r2SCAN+U gives NaFe4In5Mo6O32 (P1) a magnetic moment of 0.00 μB/atom. r2SCAN+rVV10 gives HgGa2S2 (R-3m) a magnetic moment of 0.00 μB/atom. r2SCAN+U predicts that FeSc3O6 (Ibca) has a magnetic moment of 0.00 μB/atom. r2SCAN+rVV10 predicts that BiSc2O5 (P21/c) has a magnetic moment of 0.00 μB/atom. r2SCAN+rVV10 gives Sn2OS3 (C2/m) a magnetic moment of 0.00 μB/atom. r2SCAN meta-GGA gives Ni12Al11Si (P-3m1) a magnetic moment of 0.00 μB/atom. r2SCAN+U+rVV10 gives CsFe12Si16O48 (C2) a magnetic moment of 0.01 μB/atom. r2SCAN meta-GGA predicts that CoZn2Si (P21) has a magnetic moment of 0.00 μB/atom. r2SCAN meta-GGA gives Sr4CaSi2 (P63/mmc) a magnetic moment of 0.00 μB/atom. r2SCAN meta-GGA predicts that Zn3In2N4 (P42/nmc) has a magnetic moment of 0.00 μB/atom. r2SCAN meta-GGA gives Y3CuTe5 (Cm) a magnetic moment of 0.00 μB/atom. r2SCAN+rVV10 predicts that ordered Hg0.4Zn0.6O (C2) has a magnetic moment of 0.00 μB/atom.